First-principles data

formula & space group & system & theory & remark & result \\
\hline
VHf$_{3}$S$_{8}$ & P2/m, monoclinic & - & PBE+D3(BJ) & - & distance from vanadium to the closest atom in its first coordination shell 2.418 Å; longest V bond length in the first coordination shell 2.424 Å \\
spinel V$_{3}$O$_{4}$ & - & ε$_{biax}$ = +2.4% in the (001) plane, all other strains zero & GGA-PBEsol & doubtful: the cells may be in different spin or electronic states, so their differences needn't come from the stated change & distance from vanadium to the closest atom in its first coordination shell 1.934 Å \\
MnVNP & Cc & - & GGA-PBEsol & - & distance from vanadium to the closest atom in its first coordination shell 1.968 Å; longest V bond length in the first coordination shell 2.098 Å \\
VTaZrSi$_{6}$ & P2, monoclinic & - & r²SCAN & - & distance from vanadium to the closest atom in its first coordination shell 2.517 Å; longest V bond length in the first coordination shell 2.850 Å \\
Sn$_{3}$VS$_{6}$Se$_{2}$ & P2/m, monoclinic & - & PBE+D3(BJ) & - & distance from vanadium to the closest atom in its first coordination shell 2.424 Å; longest V bond length in the first coordination shell 2.497 Å \\
V$_{2}$CoS$_{2}$Se$_{2}$ & Cm, monoclinic & - & DFT-LDA & - & distance from vanadium to the closest atom in its first coordination shell 2.257 Å; longest V bond length in the first coordination shell 2.798 Å \\
MoW$_{2}$VSi$_{8}$ & P2/m, monoclinic & - & r²SCAN & - & distance from vanadium to the closest atom in its first coordination shell 2.559 Å; longest V bond length in the first coordination shell 2.589 Å \\
CrVTe4 & P2/m & - & rev-vdW-DF2 & - & distance from vanadium to the closest atom in its first coordination shell 2.698 Å; longest V bond length in the first coordination shell 2.707 Å \\
MoVSn2Se8 & Pm & - & rev-vdW-DF2 & - & distance from vanadium to the closest atom in its first coordination shell 2.449 Å; longest V bond length in the first coordination shell 2.608 Å \\
ordered Na$_{0.5}$Li$_{0.5}$VSe$_{2}$ & P2/m, monoclinic & - & GGA-PBEsol & - & distance from vanadium to the closest atom in its first coordination shell 2.516 Å; longest V bond length in the first coordination shell 2.600 Å \\
ordered HfVSi$_{1.5}$Ge$_{0.5}$ & Pm, monoclinic & - & r²SCAN & - & distance from vanadium to the closest atom in its first coordination shell 2.502 Å; longest V bond length in the first coordination shell 2.884 Å \\
Hf2VPtSi4 & Pm & - & r²SCAN & - & distance from vanadium to the closest atom in its first coordination shell 2.510 Å; longest V bond length in the first coordination shell 3.136 Å \\
Ti2VMoN4 & Cm & - & GGA-PBE & - & distance from vanadium to the closest atom in its first coordination shell 2.018 Å; longest V bond length in the first coordination shell 2.217 Å \\